First-principles data

Within r2SCAN+rVV10, polar orthorhombic (Pca21) HfO2 with Ca on 6.25% of the cation sites and compensating vacancies on 3.12% of the O sites (clamped to the polar phase's (111) plane at 0% biaxial strain, in its own lowest orientation, one quasi-random Hf30Ca2O62 cell) is found to have a mean q_B(Ca) of 1.58 e, a mean q_B(Hf) of 2.72 e and a mean q_B(O) of -1.37 e.
Within r2SCAN+rVV10, monoclinic (P21/c) ZrO2 with Ca on 3.12% of the cation sites and W on 3.12% of the cation sites (stress-free, one quasi-random Zr30CaWO64 cell) is found to have a mean q_B(Ca) of 1.57 e, a mean q_B(Zr) of 2.68 e, a mean q_B(W) of 3.13 e and a mean q_B(O) of -1.33 e.